At the ωB97M-V/SMD//B3LYP-D4 level, the second intermediate in the aqueous cleavage of the Hf-O bond of Hf(OH)3-OHf(OH)3 (a cluster model of HfO2) by F⁻ (no further explicit waters, etchant at 1 mol/L, a path on which the metal first binds the new group; at this point: with the bond whole and a new group other than water on the metal) shows a Wiberg index of the scissile Hf–O bond to the leaving group of 0.42, an IAO charge on the central Hf atom of 1.82 e, a partial charge on the leaving oxygen from intrinsic atomic orbital analysis of -0.81 e and a Hf-F Wiberg bond order (new bond) of 0.67.